Calculated properties

Formula  System  Method  Remark  Transition-state destabilisation relative to the clean surface, both energies referenced to the gas (positive = less stable) [eV]
Si2Cl6* → 2 SiCl3* over Nb-covered, Si-terminated NbSi2(10-12) at an Nb density of 16.9 nm⁻²  cell cross-section 1.53 nm^2  RPBE//rev-vdW-DF2  the surface itself rearranges; the layer rearranges into a lower form than its reference; the layer is metastable; the clean surface's value is doubtful; only an estimate, as no saddle converged; a reactant or product has no intact minimum  -1.73
reaction Rh(hfac)(CO)2* → Rh(CO)2* + hfac* on Rh(211) precovered with 10.1 H per nm²  1.78 nm² cell, hfac: hexafluoroacetylacetonate  optB88-vdW//rev-vdW-DF2  the same calculation in rev-vdW-DF2 missed its lab check on clean surfaces' barriers; the barrier may be far too high, as the path may not begin at the reactant's lowest pose; DFT didn't follow the whole path; it binds differently on the clean surface; the clean surface's value is doubtful  1.63
the reaction SiH3CH3* → CH3* + SiH3* on Si-terminated MnP-type RhSi(011) (axes b < a < c) precovered with 4.4 PF3 per nm²  1.58 nm² cell  r²SCAN+rVV10//rev-vdW-DF2  the same calculation in rev-vdW-DF2 missed its lab check on clean surfaces' barriers; only an estimate, as no saddle converged; it binds differently on the clean surface  0.58
the reaction MoO2Br2* + Al* → MoO2Br* + AlBr* on Mo(110) precovered with 14.3 Al per nm²  1.12 nm² cell  optB88-vdW//rev-vdW-DF2  the same calculation in rev-vdW-DF2 missed its lab check on clean surfaces' barriers  1.54
the reaction Ru(dmbd)(CO)3* → Ru(CH3C(CH2)C(CH2)CH2)(CO)3* + H* on Ru(10-15) precovered with 5.9 CO per nm²  1.69 nm² cell, dmbd: 2,3-dimethylbutadiene  RPBE//rev-vdW-DF2  the clean surface was searched harder than the layer  1.40
decomposition of WOF4* to WOF3* + F* over silicon-terminated tetragonal WSi2(112) with preadsorbed iodine (5.6 atoms/nm²)  cell cross-section 1.24 nm^2  rev-vdW-DF2  this method missed its lab check on clean surfaces' barriers; the layer has a lower arrangement that the search missed; the surface itself rearranges; the layer rearranges into a higher form than its reference, and a lower one may exist; may include a further rebuilding of the surface; it binds differently on the clean surface; the clean surface's value is doubtful  1.21
the reaction Ir(cod)(Cp)* + O* → Ir(cyclo[CCHCHCHCH])(cod)* + OH* on Ir(211) precovered with 7.7 O per nm²  1.82 nm² cell, cod: 1,5-cyclooctadiene  r²SCAN+rVV10//rev-vdW-DF2  the same calculation in rev-vdW-DF2 missed its lab check on clean surfaces' barriers; the barrier may be too low, as DFT didn't follow the whole path; the clean surface was searched harder than the layer; it binds differently on the clean surface; the clean surface's cell may differ in width  2.73
fragmentation of surface-bound SiH3N(CH3)2 into N(CH3)2 and SiH3 adsorbates on Si-terminated TaSi2(10-12) after preadsorption of 6.5 × 10¹⁴ I atoms/cm²  cell cross-section 1.53 nm^2  r²SCAN+rVV10//rev-vdW-DF2  the same calculation in rev-vdW-DF2 missed its lab check on clean surfaces' barriers; the surface itself rearranges; the layer rearranges into a higher form than its reference, and a lower one may exist; the search may have missed a lower arrangement of the layer; it binds differently on the clean surface  4.10